First-principles data

HSE06@PBE run on La3AlO6 [P3m1] finished: calculated bandgap energy = 3.81 eV
PBEsol run on GeSiO4 [P21], -1.5% biaxial strain in the (001) plane finished: calculated bandgap energy = 4.14 eV
r²SCAN+rVV10 run on TaSbO5 [I4mm] finished: calculated bandgap energy = 2.52 eV
PBE run on CaPb2 [P6_3/mmc] finished: calculated bandgap energy = 0.00 eV
PBE0@PBE run on BaCdBiF [P4/nmm], +2% uniaxial strain along [001], other dimensions held finished: calculated bandgap energy = 1.47 eV
PBE0@PBE run on Zr3Ge3N8 [R3] finished: calculated bandgap energy = 2.92 eV
PBEsol run on Re3O4 [R-3m], at 3 GPa finished: calculated bandgap energy = 0.00 eV
r²SCAN+rVV10 run on TiWMo2Se6Te2 [Cm], +1% biaxial strain in the (100) plane finished: calculated bandgap energy = 0.00 eV